DFT results

At the r²SCAN+U level, triclinic NiSiO₄ (No. 2) shows a magnetic moment per atom of 0.00 μB per atom.
According to r²SCAN with independent particles and HSE06's gap, at long wavelengths, Ba4TiAs4 (P-43n) (gap: HSE06, wavelength: 589, thickness: 500) has an index of refraction n(λ → ∞) at the independent-particle level of 2.90 and a static birefringence Δn (IPA) of 0.000.
According to r2SCAN, MoSi (Pm-3m) (remark: the magnetic order is undecided) has a maximum local magnetic moment of 0.14 μ_B, a saturation magnetization of 0.08 T, an unsigned degree of spin polarisation at E_F of 2 % and an energy by which FM order is favored over the best competing order of 1 meV per magnetic atom.
According to r²SCAN+U, orthorhombic NiPd₂F₆ (No. 58) has an E_f of -1.70 eV atom⁻¹.
At the r2SCAN level, CoRhZn2 (I4/mmm) shows an E_f of -0.22 eV atom⁻¹.
According to r²SCAN+rVV10, CaHgPoTe (Pmmm) has a modulus of rigidity of 17 GPa and a Young's modulus of 45 GPa.
According to r2SCAN, tetragonal Ti₈MnPd₃In₄ (No. 123) has a modulus of rigidity of 34 GPa and a Young's modulus of 92 GPa.
At the r2SCAN level, monoclinic Ba₄Mn₂TaSbO₁₁F (No. 8) shows a modulus of rigidity of 80 GPa and a Young's modulus of 201 GPa.
At the r2SCAN level, tetragonal V₅B₄ (No. 139) shows a bulk elastic modulus of 257 GPa.
At the r2SCAN level, orthorhombic MnPdPt (No. 62) shows a magnetic moment per atom of 0.00 μB per atom.
At the r²SCAN+rVV10 level, rhombohedral Pd₂Ir₂S₅ (No. 166) shows an E_f of -0.30 eV atom⁻¹.
According to r2SCAN, orthorhombic NaSrP (No. 62) has a bulk elastic modulus of 40 GPa.